First-principles data

We ran GGA-PBEsol on the (001) surface of orthorhombic CaTiO3 (Pnma) (10.7 Å film) and found that its calculated direct band gap is 2.713 eV. Experimentally, bulk CaTiO3 (orthorhombic perovskite, Pnma) has a smallest direct gap of 3.5 eV (Gamma-Gamma, approximate).
When the C_N defect (4-fold site) in Li4Ca3Si2N6 (C2/m) (1-in-12 replacement) is calculated with r²SCAN, the lattice parameter along the a axis is 5.824 Å, the length of lattice vector b is 9.661 Å, the lattice parameter c is 5.984 Å, the average distance from the dopant site to its 2 nearest neighbors is 1.909 Å and the atomic volume change ΔΩ/Ω0 is 1.105 %.
When the (1 1 0) facet of In6PSb5 (C2/m) (7.9 Å slab) is calculated with r²SCAN, the E_vac − E_VBM is 4.5 eV.
When the (1 0 0) facet of Nb3MoCN2 (Immm) (4.4 Å slab) is calculated with HISS (remark: doubtful: it includes the strain energy of another functional's geometry), the E_surf is 1.8 J m⁻².
We ran SCAN+rVV10 on the (001) surface of SrIrIn2 (Cmcm) (16.1 Å film) and found that its calculated electronic band gap is 0.0 eV.
When VNi6Si (P4/mmm) is calculated with HSE (remark: doubtful: the average over energy may be far from the value at the Fermi level itself, and can even change the other way), the density of electronic states g(E) within roughly 0.4 eV on either side of the Fermi level is 0.501 states/eV per atom.
We ran GGA-PBEsol on the (10-11) surface of hexagonal La2O3 (P-3m1) (5.9 Å film) and found that its E_surf is 1.0 J m⁻².
When the Te_S^{0} defect (site 1 of 2) in Mo2S2SeTe (P-6m2) (36-site supercell) is calculated with PBE0-1/3, the calculated largest Eg near the Fermi energy is 1.472 eV and the calculated energy gap between occupied and unoccupied states is 1.472 eV.
We ran r2SCAN+rVV10 on the (101) surface of Ti5Co4Cu (P4/mmm) (11.5 Å film) (remark: doubtful) and found that its density of electronic states g(E) within roughly 0.2 eV on either side of the Fermi level is 0.656 states/eV per atom, its spin polarisation near the Fermi level is 32.06 % and its largest on-site spin moment is 1.427 μB.
We ran TM on the Hf_Nb defect in intermetallic NbMo3 (P4/mmm) (1-in-8 replacement) and found that its density of electronic states g(E) within roughly 0.4 eV on either side of the Fermi level is 0.559 states/eV per atom.
When Be8Se5O3 (Cm) is calculated with DD-RSH-CAM, the calculated electronic band gap is 3.2 eV.
We ran HSE on the Ga_Cd defect in cadmium zinc oxide CdZn7O8 (P3m1) (1-in-4 replacement) (remark: doubtful: the k-mesh, or the interpolation on it, may be too coarse) and found that its calculated largest Eg near the Fermi energy is 1.140 eV.
We ran HSE on the V_Cu^{0} defect in intermetallic TiIrCuAl (F-43m) (32-site supercell) and found that its density of electronic states g(E) within roughly 0.4 eV on either side of the Fermi level is 0.570 states/eV per atom.
When the Mg_Ca defect in intermetallic CaRuZn (C2/m) (1-in-12 replacement) is calculated with r2SCAN+SOC (remark: doubtful: it includes the strain energy of another functional's geometry), the substitution energy E_sub is 0.2 eV.
We ran r²SCAN on the Mn_Cr defect in hafnium chromium nitride HfCrN (P4/nmm) (1-in-8 replacement) (remark: doubtful) and found that its spin polarisation near the Fermi level is 6.88 % and its largest on-site spin moment is 2.999 μB.
When W3SeS4Te (Cm) is calculated with PET-OMat-S+D3(BJ) (machine-learned potential), the volume is 19 Å3/atom.
When the (001) surface of GeSiO4 (P-421m) (5.6 Å film) is calculated with GGA-PBEsol, the E_vac − E_VBM is 8.0 eV.
When the Nb_V^{0} defect in intermetallic NbV2 (Fd-3m) (supercell size: 24 atoms, chemical potential limit: Nb-rich) is calculated with r²SCAN, the defect formation enthalpy ΔHf is 0.3 eV.
We ran HSE on the Cd_Zn defect (next to 2 Ga and 1 Zn) in intermetallic Ba3Zn4Ga2 (C2/m) (1-in-12 replacement) and found that its substitution energy E_sub is -0.2 eV.
When the Pb_Sn defect (8-fold site) in intermetallic La2Rh4AgSn3 (C222) (1-in-9 replacement) is calculated with rev-vdW-DF2 (remark: doubtful: it includes the strain energy of another functional's geometry), the substitution energy E_sub is 0.7 eV.
We ran r²SCAN on the (101) surface of YbPb (P4/mmm) (8.3 Å film) and found that its WF is 3.6 eV.
When the (1 1 0) facet of intermetallic Zr5AgIn4 (P4/mmm) (8.8 Å slab) is calculated with optB88-vdW, the calculated electronic band gap is 0.0 eV.
We ran GGA-PBEsol on the Hf_La defect (site 2 of 5) in intermetallic MgLa12In3 (P4/mmm) (doped with 8.33% hafnium) and found that its density of electronic states g(E) within roughly 0.4 eV on either side of the Fermi level is 1.261 states/eV per atom.
When Au4In4Te7Se (Cm) is calculated with DD-RSH-CAM, the calculated electronic band gap is 1.9 eV.
When the Zn_Mo defect (6-fold site) in molybdenum boride Mo3B2 (P4/mbm) (1-in-18 replacement) is calculated with PET-OMat-S (machine-learned potential), the substitution energy E_sub is 2.1 eV.
When the Mg_W defect in 2H-WS2 (P6_3/mmc) (1-in-8 replacement) is calculated with r2SCAN+D3(BJ), the lattice parameter along the a axis is 3.216 Å, the lattice parameter c is 12.26 Å, the average distance from the dopant site to its 6 nearest neighbors is 2.477 Å and the atomic volume change ΔΩ/Ω0 is 1.893 %.
When Li4La3SbO8 (I4mm) is calculated with GGA-PBEsol, the volume is 14 Å3/atom.
We ran HSE12s on the (110) surface of Ti2MoPd (Fm-3m) (4.4 Å film) and found that its calculated electronic band gap is 0.0 eV.
We ran rVV10 on PdGeSe4 (P2/m) and found that its minimum optical phonon frequency ω_min at the Γ point (imaginary modes negative) is 81.16 cm-1.
We ran mBEEF on the Ga_Ni^{0} defect (site 2 of 5) in intermetallic CrNi14Ga (P4/mmm) (32-site supercell) and found that its density of electronic states g(E) within roughly 0.4 eV on either side of the Fermi level is 0.911 states/eV per atom, its spin polarisation near the Fermi level is -34.89 %, its net spin magnetisation per cell is 20.73 μB and its largest on-site spin moment is 2.895 μB.
When the Hf_Ni defect in B2 NiAl (Pm-3m) (1-in-16 replacement) is calculated with r2SCAN+rVV10, the density of electronic states g(E) within roughly 0.4 eV on either side of the Fermi level is 0.519 states/eV per atom.
When the B_i^{0} defect in intermetallic Mg8In (I4/mmm) (supercell size: 27 atoms, chemical potential limit: Mg-rich) is calculated with PET-OMat-S (machine-learned potential), the defect formation enthalpy ΔHf is 1.2 eV.